DFT results

According to r2SCAN+SOC, a neutral Zr vacancy in Zr2NbCN2 (I4/mmm) (30-atom cell) has a mean density of states in a window of roughly ±0.4 eV centred on EF of 0.237 states/eV per atom.
According to PBEsol, monoclinic Hf4NbC2N3 (Cm) has a mean density of states in a window of roughly ±0.4 eV centred on EF of 0.284 states/eV per atom.
At the r2SCAN level, the point defect Hg(Ga) in TlSe-type InGaSe2 (1/8 substitution) shows a mean density of states in a window of roughly ±0.4 eV centred on EF of 0.214 states/eV per atom.
At the BLYP level, Ti2Ir2In (P4/mbm) shows a mean density of states in a window of roughly ±0.4 eV centred on EF of 0.694 states/eV per atom.
According to PBEsol, TaNbMo2 (Pmmm) has a mean density of states in a window of roughly ±0.4 eV centred on EF of 0.697 states/eV per atom.
At the HSE06 level, the point defect Co(Pd) (site 1 of 3) in orthorhombic Sr2Pd4InAs3 (C222) (1/12 substitution) shows a mean density of states in a window of roughly ±0.4 eV centred on EF of 0.412 states/eV per atom, a spin polarisation near the Fermi level of 0.29 %, a total spin moment per cell of 2.206 μB and a maximum atom-resolved spin moment of 2.064 μB.
At the r2SCAN level, the point defect Bi(Ta) in trigonal TaVN (P3m1) (1/9 substitution) shows a mean density of states in a window of roughly ±0.4 eV centred on EF of 0.620 states/eV per atom.
At the r2SCAN level, the neutral point defect V(Ni) (next to 8 Fe and 4 Ni) in monoclinic Mn2Fe5Ni3 (P2/m) (cell size N_atoms = 40) shows a mean density of states in a window of roughly ±0.4 eV centred on EF of 0.658 states/eV per atom, a spin polarisation near the Fermi level of -53.67 %, a total spin moment per cell of 93.9 μB and a maximum atom-resolved spin moment of 3.530 μB.
At the LDA (VWN) level, YZr2Pd9 (P4/mmm) shows a mean density of states in a window of roughly ±0.4 eV centred on EF of 0.162 states/eV per atom.
According to TASK, hexagonal CaCuAs (P-6m2) has a mean density of states in a window of roughly ±0.4 eV centred on EF of 0.161 states/eV per atom.
According to HISS, Au substituting for Ta in AlB2-type TaB2 (P6/mmm) (1 in 24) has a mean density of states in a window of roughly ±0.4 eV centred on EF of 0.245 states/eV per atom.
At the r2SCAN+rVV10 level, Sc substituting for Nb in Ta3NbW4 (Pmmm) (1 in 4) shows a mean density of states in a window of roughly ±0.4 eV centred on EF of 0.786 states/eV per atom.
According to r2SCAN+SOC, the neutral point defect Nb(V) in monoclinic NbVC (C2/m) (cell size N_atoms = 36) has a mean density of states in a window of roughly ±0.4 eV centred on EF of 0.513 states/eV per atom.
At the HSE06+D3(BJ) level, the point defect Te(Se) (site 3 of 4) in orthorhombic Nb2WReSe8 (Pmm2) (1/16 substitution) (remark: doubtful: the cells may differ in a second way, such as a distortion that only some of them made, so their differences needn't come from the stated change) shows a mean density of states in a window of roughly ±0.4 eV centred on EF of 0.190 states/eV per atom, a total spin moment per cell of 3.607 μB and a maximum atom-resolved spin moment of 0.713 μB.
According to PBEsol+D3(BJ), the neutral point defect Zn(Au) (8-fold site) in hexagonal SrAu4Zn6 (P-6m2) (cell size N_atoms = 33) has a mean density of states in a window of roughly ±0.4 eV centred on EF of 0.369 states/eV per atom.
According to PBEsol, tetragonal MnFe5Co2Ni2 (P4mm) (remark: doubtful) has a mean density of states in a window of roughly ±0.4 eV centred on EF of 1.254 states/eV per atom, a spin polarisation near the Fermi level of 3.57 % and a maximum atom-resolved spin moment of 2.419 μB.